Calculated properties

lanthanum and yttrium co-doped monoclinic Hf0.5Zr0.5O2 (P21/c) on 3.12% and 3.12% of cation sites respectively, with 1.56% of O sites vacant for charge compensation, cell and ions relaxed to zero stress, single Hf15Zr15LaYO63 SQS cell
functional: LDA
remark: not checked against measurements
shortest axis of the pseudocubic unit cell: 5.088 angstrom
second-longest pseudocubic lattice parameter: 5.183 angstrom
longest cell edge in the pseudocubic setting: 5.246 angstrom

monoclinic (P21/c) HfO2 with Ca on 3.12% of the cation sites and compensating vacancies on 1.56% of the O sites, clamped to the polar phase's (111) plane at -2% biaxial strain, in its own lowest orientation, one quasi-random Hf31CaO63 cell
functional: LDA
remark: not checked against measurements; the monoclinic phase is strongly distorted
shortest axis of the pseudocubic unit cell: 4.983 angstrom
second-longest pseudocubic lattice parameter: 5.097 angstrom
longest cell edge in the pseudocubic setting: 5.286 angstrom

Pbcn-phase Hf0.5Zr0.5O2 with In and Ta substituting 6.25% and 6.25% of the cations, respectively, cell and ions relaxed to zero stress, single Hf14Zr14In2Ta2O64 SQS cell
functional: r2SCAN
remark: not checked against measurements
shortest axis of the pseudocubic unit cell: 4.932 angstrom
second-longest pseudocubic lattice parameter: 5.226 angstrom
longest cell edge in the pseudocubic setting: 5.741 angstrom

t-phase ZrO2 (P42/nmc) with 6.25% Sb (cation-site basis) and 1.56% compensating O vacancies (O-site basis), cell and ions relaxed to zero stress, single Zr30Sb2O63 SQS cell
functional: r2SCAN+rVV10
remark: not checked against measurements
shortest axis of the pseudocubic unit cell: 5.097 angstrom
second-longest pseudocubic lattice parameter: 5.109 angstrom
longest cell edge in the pseudocubic setting: 5.226 angstrom

polar orthorhombic (Pca21) Hf0.5Zr0.5O2 with Ge on 6.25% of the cation sites, clamped to the polar phase's (001) plane at +1% biaxial strain, in its own lowest orientation, one quasi-random Hf15Zr15Ge2O64 cell
functional: r2SCAN+rVV10
remark: not checked against measurements
shortest axis of the pseudocubic unit cell: 4.996 angstrom
second-longest pseudocubic lattice parameter: 5.068 angstrom
longest cell edge in the pseudocubic setting: 5.330 angstrom

antipolar orthorhombic (Pbca) Hf0.5Zr0.5O2 with Sb on 6.25% of the cation sites and compensating vacancies on 1.56% of the O sites, stress-free, one quasi-random Hf15Zr15Sb2O63 cell
functional: r2SCAN+rVV10
remark: not checked against measurements
shortest axis of the pseudocubic unit cell: 5.021 angstrom
second-longest pseudocubic lattice parameter: 5.089 angstrom
longest cell edge in the pseudocubic setting: 5.260 angstrom

P21/c HfO2 with 3.12% of the cations replaced by Be, charge-balanced by O vacancies at 1.56% site concentration, εxx = εyy = 0% referred to the polar phase's (001) plane, this phase's own lowest-energy orientation, one SQS realization, Hf31BeO63
functional: PBEsol
remark: not checked against measurements
shortest axis of the pseudocubic unit cell: 5.033 angstrom
second-longest pseudocubic lattice parameter: 5.229 angstrom
longest cell edge in the pseudocubic setting: 5.255 angstrom

monoclinic P21/c ZrO2 co-doped with Al (6.25%) and Ta (6.25%) on the cation sublattice, cell and ions relaxed to zero stress, single Zr28Al2Ta2O64 SQS cell
functional: r2SCAN+rVV10
remark: not checked against measurements
shortest axis of the pseudocubic unit cell: 5.106 angstrom
second-longest pseudocubic lattice parameter: 5.157 angstrom
longest cell edge in the pseudocubic setting: 5.311 angstrom

non-polar orthorhombic (Pbcn) Hf0.5Zr0.5O2 with Si on 3.12% of the cation sites, stress-free, one quasi-random Zr16Hf15SiO64 cell
functional: r2SCAN
remark: not checked against measurements
shortest axis of the pseudocubic unit cell: 4.929 angstrom
second-longest pseudocubic lattice parameter: 5.198 angstrom
longest cell edge in the pseudocubic setting: 5.695 angstrom

tetragonal (P42/nmc) Hf0.5Zr0.5O2 with N on 1.56% of the anion sites and F on 1.56% of the anion sites, cell and ions relaxed to zero stress, single Hf16Zr16O62NF SQS cell
functional: LDA
remark: not checked against measurements
shortest axis of the pseudocubic unit cell: 5.023 angstrom
second-longest pseudocubic lattice parameter: 5.024 angstrom
longest cell edge in the pseudocubic setting: 5.111 angstrom

Mo-doped monoclinic ZrO2 (P21/c) with 6.25% of cation sites doped and charge-compensating cation vacancies on 3.12% of cation sites, cell and ions relaxed to zero stress, single Zr29Mo2O64 SQS cell
functional: r2SCAN+rVV10
remark: not checked against measurements
shortest axis of the pseudocubic unit cell: 5.115 angstrom
second-longest pseudocubic lattice parameter: 5.225 angstrom
longest cell edge in the pseudocubic setting: 5.256 angstrom

ZrO2 in the tetragonal P42/nmc phase with 3.12% germanium substitution on the cation sublattice, cell and ions relaxed to zero stress, single Zr31GeO64 SQS cell
functional: r2SCAN
remark: not checked against measurements
shortest axis of the pseudocubic unit cell: 5.087 angstrom
second-longest pseudocubic lattice parameter: 5.087 angstrom
longest cell edge in the pseudocubic setting: 5.222 angstrom

monoclinic P21/c ZrO2 co-doped with Ga (3.12%) and Ta (3.12%) on the cation sublattice, cell and ions relaxed to zero stress, single Zr30GaTaO64 SQS cell
functional: r2SCAN+rVV10
remark: not checked against measurements
shortest axis of the pseudocubic unit cell: 5.117 angstrom
second-longest pseudocubic lattice parameter: 5.206 angstrom
longest cell edge in the pseudocubic setting: 5.294 angstrom

antipolar orthorhombic (Pbca) HfO2 with Gd on 6.25% of the cation sites and compensating vacancies on 1.56% of the O sites, stress-free, one quasi-random Hf30Gd2O63 cell
functional: PBEsol
remark: not checked against measurements
shortest axis of the pseudocubic unit cell: 5.027 angstrom
second-longest pseudocubic lattice parameter: 5.072 angstrom
longest cell edge in the pseudocubic setting: 5.236 angstrom

P21/c ZrO2 with 6.25% of the cations replaced by Pr, charge-balanced by O vacancies at 1.56% site concentration, cell and ions relaxed to zero stress, single Zr30Pr2O63 SQS cell
functional: r2SCAN
remark: not checked against measurements
shortest axis of the pseudocubic unit cell: 5.177 angstrom
second-longest pseudocubic lattice parameter: 5.262 angstrom
longest cell edge in the pseudocubic setting: 5.345 angstrom

tetragonal (P42/nmc) Hf0.5Zr0.5O2 with Sc on 6.25% of the cation sites and Ta on 6.25% of the cation sites, stress-free, one quasi-random Hf14Zr14Sc2Ta2O64 cell
functional: PBEsol
remark: not checked against measurements
shortest axis of the pseudocubic unit cell: 5.050 angstrom
second-longest pseudocubic lattice parameter: 5.053 angstrom
longest cell edge in the pseudocubic setting: 5.173 angstrom